## gas-phase dissociative electron attachment e⁻ + tmeda → (CH3)2NCH2CH2N(CH2)CH3⁻ + H, parent molecule: tetramethylethylenediamine
CCSD(T)//ωB97X-D3(BJ) results
remark: not checked against measurements
reaction threshold energy from thermochemistry at 0 K: 3.97 eV

## Li on free-standing pristine 1L 1H-WSe2 under +4% biaxial strain (tensile)
RPBE on r2SCAN+rVV10 geometries results
remark: not checked against measurements
out-of-plane migration barrier through the layer from the landing site: 2.46 eV

## CH3NH2 adsorbed on Si-terminated PtSi(011) (axes b < a < c)
r2SCAN+rVV10//rev-vdW-DF2 results
remark: the same calculation in rev-vdW-DF2 missed its lab check on binding energies
harmonic ΔG_ads at 200 °C, 10 Pa: -0.48 eV
harmonic ΔG_ads at 300 °C, 10 Pa: -0.23 eV
harmonic ΔG_ads at 400 °C, 10 Pa: 0.01 eV

## gas-phase dissociative ionization e⁻ + SiMe2(NHSiMe3) → SiMe2⁺ + NHSiMe3 + 2 e⁻
CCSD(T)//ωB97X-D3(BJ) results
remark: not checked against measurements
reaction threshold energy from thermochemistry at 0 K: 11.57 eV

## polar dissociation of an isolated MnBr(CO) molecule to Mn(CO)⁺ and Br⁻ by electron impact
ωB97M-V//ωB97X-D3(BJ) results
remark: not checked against measurements
reaction threshold energy from thermochemistry at 0 K: 7.16 eV

## θ-alumina, O monovacancy, charge +1, spin 1/2, on the O site with 3 Al at a mean 1.83 Å, about Cs symmetry, nucleus: O with 3 Al at 1.75 to 1.89 Å, 3.18 Å from the atom with the most spin, mean of 2 alike
HSE06 results
remark: this charge is never the stable one
l = 1 component of the spin population in the atom's PAW sphere: 0.010 electrons

## Cl loss from SiCl4* to give SiCl3* and Cl* on the Si-terminated (112) facet of tetragonal-phase MoSi2 already carrying 7.3 N adatoms per nm², 1.24 nm² surface supercell
harmonic transition-state theory on optB88-vdW//rev-vdW-DF2 results
remark: the same calculation in rev-vdW-DF2 missed its lab check on clean surfaces' barriers; the layer has a lower arrangement that the search missed; the surface itself rearranges; may include a further rebuilding of the surface
log10 of the reactive sticking probability at 300 °C, assuming no blocking by the layer: -4.3

## neutral Rb atom interacting with a neutral I atom in vacuum, lowest electronic state found, unrestricted calculation
scalar-relativistic r2SCAN results
⟨S**2⟩ at r = 0.3 Å: 2.02
⟨S**2⟩ at r = 0.35 Å: 2.01
⟨S**2⟩ at r = 0.4 Å: 0.00
⟨S**2⟩ at r = 0.45 Å: 2.00
⟨S**2⟩ at r = 0.5 Å: 12.01
⟨S**2⟩ at r = 0.6 Å: 2.01

## (La, W) co-doped monoclinic HfO2 (P21/c) with 12.5% La and 6.25% W on the cation sites, relaxed lattice parameters and positions (zero stress), one Hf26La4W2O64 SQS, no configurational averaging
r2SCAN+rVV10 results
remark: the monoclinic phase is strongly distorted
effective number of nearest neighbors of O: 2.9
average bond length of O: 2.098 Å

## rubidium hexabromoantimonate(IV) [Fm-3m, No. 225], at the r2SCAN equilibrium geometry
r2SCAN + spin-orbit coupling + Boltzmann transport with a constant relaxation time results
remark: the same calculation in r2SCAN missed its lab check on Hall coefficients for a constant mean free path; without dispersion, so weakly bound layers or chains may lie too far apart
normal Hall coefficient at 295 K (low field, negative for n-type conduction): -10.3 ×10⁻¹⁰ m³/C

## anatase-phase TiO2/HfO2 superlattice with (001) interfaces, 1 and 1 cation planes in turn, stress-free, space group C2, the ideal anatase cell's axes a ≤ b
PBEsol results
remark: the same calculation in PBEsol on the r2SCAN+rVV10 structure missed its lab check
clamped-ion permittivity ε_∞,a: 5.22
high-frequency dielectric constant along b: 5.22
optical dielectric constant along the c axis: 4.88

## fluorite calcium fluoride, As-for-F substitution, using elemental reference phases for the atomic chemical potentials
HSE06 results
remark: a lower state may be missing; an unsure finite-size correction; not checked against measurements
formation energy in the +6 charge state with the Fermi level at the valence band maximum: -7.52 eV

## amorphous Al2O3 on amorphous SiO2, O atom (bonded to 1 Si at 1.63 Å and 2 Al at 1.87 to 1.88 Å; 2.5 Å from the defect's centre; 1.1 Å into the amorphous Al2O3 from the interface) at an O vacancy with added F (charge +1; 0.3 Å into the amorphous Al2O3 from the interface) in a stack
r2SCAN ΔSCF on HSE06 geometries results
remark: atoms' shifts narrowly missed their lab check; one small model of the interface; includes a wider rearrangement of the stack
ΔE_B(O 1s) relative to the same atom in the defect-free system: 1.45 eV

## Nb(110) whose terrace holds 0.8 F atoms per nm², etch step *Nb + *F → NbF(g) (the Nb is an adatom, and takes F from the terrace), surface unit cell of 1.23 nm²
rev-vdW-DF2//r2SCAN+rVV10 results
remark: not checked against measurements; its electronic state is in doubt; the open-shell product is less sure
energy of reaction with the products at infinite separation: 5.47 eV
desorption energy (E_des) of the gas-phase product: 5.03 eV

## bare W(110), MoOCl4 adsorbed on a full inhibitor layer of trimethoxy(propyl)silane (bound by Si(nPr)(OMe)3 → SiC5H13O2* + CH2O* + ½ H2; 2.0 per nm²), less one molecule per cell,, 1.48 nm² cell
transition-state theory on r2SCAN+rVV10 results
remark: not checked against measurements; the reference layer relaxed to a lower form; with estimated vibrations
E_a(molecular desorption, 400 °C) in the Arrhenius rate law: 6.42 eV
log10 of the frequency factor for molecular desorption in s⁻¹ at 400 °C: 18.0
decadic logarithm of the molecular desorption rate constant in s⁻¹ at 250 °C: -43.9
decadic logarithm of the molecular desorption rate constant in s⁻¹ at 400 °C: -30.1
decadic logarithm of the molecular desorption rate constant in s⁻¹ at 550 °C: -21.4

## amorphous HfO2 with 6.7 OH per nm², reaction O-H* + ZrCl4 → O-ZrCl3* + HCl, 1.19 nm² cell, gas at 10 Pa
transition-state theory on rev-vdW-DF2//r2SCAN+rVV10 results
remark: this method missed its lab check on sticking probabilities; one patch of a glass that a learned potential made; with estimated vibrations
log10 of the reactive sticking coefficient at 250 °C: 0.0